Compound & System & Theory & Remark & Areal number density of film O to electrode W contacts [per nm²] & Minimum d(O–W) across the interface (film O, electrode W) [Å] & Mean separation of film O and electrode W atoms in contact across the interface [Å] & Areal number density of film Zn to electrode W contacts [per nm²] & Minimum d(Zn–W) across the interface (film Zn, electrode W) [Å] & Mean separation of film Zn and electrode W atoms in contact across the interface [Å] \\
\hline
a shorted capacitor of wurtzite ZnO (0001) between W(110) electrodes & 8 cation planes thick, bcc W strained to fit the film, single domain, at the interface that the polarization points toward & r2SCAN+rVV10 & not checked against measurements; an interface reacted; the film reconstructed here & 13.3 & 2.03 & 2.12 & 31.0 & 2.66 & 2.89 \\